DFT results

Q: What does EAM (force field) give for B19 TiAu [Pmma, No. 51] (+1.5% biaxial strain in the (001) plane)?
A: The strain energy is 3.375 meV/atom and the direction-averaged in-plane stress σip (positive for tension) is 1.967 GPa.

Q: What does r2SCAN+rVV10 give for 2H-SnS2 [P-3m1] (-0.8% uniaxial strain along [11-20])?
A: The strain energy is 0.609 meV/atom and the uniaxial stress (tension positive) is -1.022 GPa.

Task: estimate the optB88-vdW result for Hf1 Se1 Te1 [P3m1, No. 156] (+2% biaxial strain in the (0001) plane).
Answer: strain energy 6.625 meV/atom and direction-averaged in-plane stress σip (positive for tension) 1.983 GPa

Task: estimate the r2SCAN result for Mg3Zn2O5 [R-3m] (+0.8% biaxial strain in the (0001) plane).
Answer: strain energy 1.362 meV/atom and direction-averaged in-plane stress σip (positive for tension) 3.054 GPa

Q: What does OFR2 give for F1 K1 O2 Se1 [P2₁/m, No. 11] (+0.8% uniaxial strain along [100])?
A: The strain energy is 0.108 meV/atom and the uniaxial stress (tension positive) is 0.338 GPa.

Q: What does r2SCAN give for Na2 O6 Te1 Ti1 [R3, No. 146] (-1.6% biaxial strain in the (0001) plane)?
A: The strain energy is 6.070 meV/atom and the direction-averaged in-plane stress σip (positive for tension) is -4.989 GPa.

Task: estimate the PET-OMat-S (machine-learned potential) result for B2 Cr3 V1 [Fmm2, No. 42] (-0.8% uniaxial strain along [001]).
Answer: strain energy 0.749 meV/atom and uniaxial stress (tension positive) -3.149 GPa

Q: What does LDA give for Pb3SnSe4 [R-3m] (-3% biaxial strain in the (0001) plane)?
A: The strain energy is 13.38 meV/atom and the direction-averaged in-plane stress σip (positive for tension) is -2.637 GPa.

Task: estimate the PBEsol result for chalcostibite CuSbS2 [Pnma] (+1.2% uniaxial strain along [100]).
Answer: strain energy 0.867 meV/atom and uniaxial stress (tension positive) 1.155 GPa

Task: estimate the PET-OMAD-S (machine-learned potential) result for InAl2P2Sb [P3m1] (+1.2% biaxial strain in the (0001) plane).
Answer: strain energy 2.567 meV/atom and direction-averaged in-plane stress σip (positive for tension) 1.417 GPa

Q: What does r2SCAN give for Cl3 Cs2 F1 H2 [Fmm2, No. 42] (+2.4% uniaxial strain along [100], other dimensions held)?
A: The strain energy is 0.914 meV/atom and the uniaxial stress (tension positive) is 0.428 GPa.

Task: estimate the r2SCAN+D4 result for Bi2 O7 Sr2 [Imma, No. 74] (-1% biaxial strain in the (010) plane).
Answer: strain energy 1.903 meV/atom and direction-averaged in-plane stress σip (positive for tension) -2.043 GPa

Task: estimate the r2SCAN+D3(BJ)-ATM result for ordered In₀.₂Ga₀.₂Al₀.₆P [Imm2, No. 44] (+1% biaxial strain in the (001) plane).
Answer: strain energy 1.710 meV/atom and direction-averaged in-plane stress σip (positive for tension) 1.275 GPa

Q: What does PBEsol give for ordered Cd₀.₂Hg₀.₈Se₀.₆Te₀.₄ [Imm2, No. 44] (+1.6% biaxial strain in the (001) plane, other dimensions held)?
A: The strain energy is 4.788 meV/atom and the direction-averaged in-plane stress σip (positive for tension) is 1.492 GPa.

Task: estimate the LDA result for RbCO3 [R-3c] (-3.6% biaxial strain in the (11-20) plane).
Answer: strain energy 2.712 meV/atom and direction-averaged in-plane stress σip (positive for tension) -0.663 GPa

Task: estimate the PBEsol result for Be1 S1 Te1 Zn1 [R3m, No. 160] (+0.8% uniaxial strain along [0001]).
Answer: strain energy 0.426 meV/atom and uniaxial stress (tension positive) 0.970 GPa